Simulation summary

DFT (PBE) gives ordered W$_{0.375}$Mo$_{0.625}$N (Cm) an a of 9.967 Å, a b-axis length of 5.733 Å and a c-axis lattice parameter of 5.700 Å.